Calculated properties

Compound & Case & Method & Remark & Forward reaction barrier [eV] & Energy of the transition state relative to the final state [eV] & Reaction energy [eV] \\
\hline
near-interface Si dangling bond (back bonds: 2 N, 1 O) in Si$_4$O$_5$N$_2$ on Si(001) & 4.1 Å into the amorphous Si4O5N2 from interface 1, total charge 0, reaction: Si• + HF → Si-F + H & DFT-HSE06 & one path at one site in one model; not checked against measurements & 2.10 & 1.57 & 0.53 \\